When the (311) surface plane of VTc$_2$Sb (space group #225) is calculated with r2SCAN+rVV10, the surface energy γ is 2.4 J/m².
When the (001) surface plane of SnSi$_9$ (space group #13) is calculated with r2SCAN (remark: may be polar), the surface energy γ is 1.3 J/m².
We ran r2SCAN+rVV10 on the (101) surface plane of AcCuBi$_2$ (space group #139) and found that its surface energy γ is 0.8 J/m².
We ran r2SCAN on the (001) surface plane of NaZr$_2$Nb$_2$Ge$_2$O (space group #129) and found that its surface energy γ is 0.5 J/m².
When the (112) surface plane of Ag$_2$BiBrF$_4$ (space group #12) is calculated with r2SCAN, the surface energy γ is 0.4 J/m².
We ran r2SCAN on the (001) surface plane of BaThRe$_4$Si$_4$C$_2$ (space group #123) and found that its surface energy γ is 0.8 J/m².
We ran r2SCAN+rVV10 on the (101) surface of ZrCuSiAs-type LaZnAsO (space group P4/nmm) and found that its surface energy γ is 1.0 J/m².
When the (212) surface plane of Pd$_2$ZnSi (space group #4) is calculated with r2SCAN, the surface energy γ is 1.3 J/m².
When the (001) surface plane of Pd$_2$Cu$_3$Hg$_2$ (space group #107) (alternative slab cut) is calculated with r2SCAN, the surface energy γ is 1.0 J/m².
We ran r2SCAN on the (211) surface of YCu3Al4O12 (space group Im-3) (remark: may be polar) and found that its surface energy γ is 2.0 J/m².
We ran r2SCAN+rVV10 on the (110) surface plane of Sr$_3$BSbN$_2$ (space group #221) (remark: may be polar) and found that its surface energy γ is 1.1 J/m².
We ran r2SCAN on the (103) surface plane of Li$_2$Zn$_2$GaAlAs$_4$ (space group #121) and found that its surface energy γ is 0.8 J/m².
We ran r2SCAN+rVV10 on the (10$\bar{1}$) surface plane of AgMg$_3$PdVO$_4$(PO$_4$)$_2$ (space group #15) and found that its surface energy γ is 1.1 J/m².
We ran r2SCAN on the (311) surface plane of SrInNb$_2$O$_6$ (space group #225) and found that its surface energy γ is 0.9 J/m².
We ran r2SCAN+rVV10 on the (100) surface plane of Cs$_2$(SH)(SeH) (space group #6) and found that its surface energy γ is 0.1 J/m².
We ran r2SCAN+rVV10 on the (101) surface plane of Ag$_2$CdSnSe$_2$S$_2$ (space group #7) and found that its surface energy γ is 0.5 J/m².